| compound | space group | case | method | remark | result |
|---|---|---|---|---|---|
| AgHg2GaTe4 | I-4 | - | r2SCAN+rVV10 | - | incompressibility 46 GPa |
| Y2(CN2)3 | C2/m | H interstitial (H_i) | r2SCAN | may include the filling of a band | binding energy of a single interstitial H atom -1.71 eV |
| Ag3Sb4Te8 | C2/m | (20-1) surface | r2SCAN+rVV10 | - | surface energy 0.4 J/m2 |
| BaAu4Bi12(100) | Im-3 | - | the study of adsorption in BEEF-vdW (on RPBE's structures) | - | standard deviation of the hydrogen adsorption energy over the BEEF-vdW ensemble 0.12 eV; σ(E_ads) of CO from the BEEF-vdW ensemble 0.14 eV; BEEF-vdW ensemble spread of the difference between the H* and CO* binding energies 0.06 eV |
| VMnFe4Si2 | P4/mmm | - | r2SCAN | - | enthalpy of formation -0.3 eV per atom |
| Sc4TeS2 | Cmcm | (130) surface | r2SCAN | - | surface energy 0.7 J/m2 |
| AgCdSb | F-43m | (100) surface, slab: large | RPBE | - | DFT-RPBE OOH adsorption energy 3.641 eV |
| TaV3C2(031) | Imma | - | r2SCAN+rVV10 | - | surface energy 3.2 J/m2 |
| Ta3B2 | P4/mbm | iron dissolved at low concentration | r2SCAN | - | dissolution energy of iron 0.54 eV; solution enthalpy ΔH_sol of Fe at the solid solubility limit 0.58 eV; misfit volume of Fe -5.7 Å³ |
| Zr5O2 | C2/c | - | r2SCAN | - | total magnetic moment per atom 0.0 μB per atom |
| MgZnTi2O6 | R3 | - | G0W0@r2SCAN | - | calculated Eg,dir − Eg (G0W0, no excitonic effects) 0.05 eV |
| Y3VO6 | Cmc21 | - | r2SCAN+U | - | volume per atom 13 Å3/atom |
| SrGaGeH | P3m1 | - | r2SCAN+rVV10 | - | enthalpy of formation -0.6 eV per atom |
| La12Ni23Rh36Be | P-6m2 | - | r2SCAN | - | incompressibility 175 GPa |
| Ca3MgO4 | Cmmm | - | QSGW with the vertex | - | vertex-corrected QSGW band gap 7.52 eV; vertex-corrected QSGW direct band gap 7.52 eV |
| Ba3CdO(111) | I4/mcm | - | r2SCAN+rVV10 | - | surface energy 0.6 J/m2 |
| Mg4TiN4(101) | P-1 | - | r2SCAN | - | surface energy 1.7 J/m2 |
| ZnCoSi2O6 | C2/c | - | r2SCAN+U | - | largest site-resolved magnetic moment 2.62 Bohr magnetons; saturation magnetisation μ_0M_s 0.00 T; energy change from FM to the most stable non-FM ordering -1 meV per magnetic atom |
| 27R-SiC | R3m | - | DD-RSH-CAM | - | calculated excess of the smallest direct bandgap over the fundamental bandgap at the DD-RSH-CAM level 1.29 eV |
| perovskite CaMnO3(120) | Pnma | - | r2SCAN | - | surface energy 1.5 J/m2 |
| LiTi2V3O8 | R-3m | neutral O vacancy, O-rich | r2SCAN+U | - | formation enthalpy 6.3 eV |
| Ag8Au3 | C2/m | - | r2SCAN+rVV10 | - | Wulff shape elongation 1; flatness of the equilibrium crystal shape 1; weighted surface energy of the Wulff shape 1.258 J/m2; formation energy E_f of 5 nm NPs 0.113 eV per atom; sphericity Ψ of the equilibrium particle shape 0.93 |
| TmNi2P2 | I4/mmm | - | r2SCAN | 4f moments left out | total magnetic moment per atom 0.0 μB per atom |
| Zr3Ti2Ga3 | P6_3/mcm | - | r2SCAN | - | enthalpy of formation -0.6 eV per atom |
| stannite-type Cu2CdGeTe4 | - | - | r2SCAN+rVV10 | - | mean linear thermal expansion coefficient at 300 K within the full quasi-harmonic approximation (r2SCAN) 9.7 10⁻⁶/K; percentage of the positive CTE contribution offset by negative-Grüneisen modes at 300 K (r2SCAN) 15 % |
| ThSnN | P4/nmm | - | HSE06 | - | total magnetic moment per atom 0.0 μB per atom |
| Y5Ir2Te2(100) | Cmce | - | RPBE | - | H adsorption energy (RPBE) -0.48 eV; DFT-RPBE CH3 adsorption energy 0.67 eV; E_ads(H) − E_ads(CH3) (RPBE) -1.16 eV |
| Y4Al4O11 | P1 | Co on Al's site | the study of a defect (r2SCAN, along one configuration coordinate) | - | FWHM of the defect emission band at 300 K 0.61 eV; Huang-Rhys factor of the defect 18.2 |
| ZrTi2Ni9 | R-3m | - | r2SCAN | - | rigidity modulus 95 GPa; Young's modulus of elasticity 247 GPa |
| V6NiSi(211) | Pm-3 | - | r2SCAN | - | surface energy 2.6 J/m2 |
| NaGeNbO5 | P2_1/c | - | r2SCAN+rVV10 | - | enthalpy of formation -2.4 eV per atom |
| HfVSi(111) | P4/nmm | - | r2SCAN | - | electron work function 4.4 eV |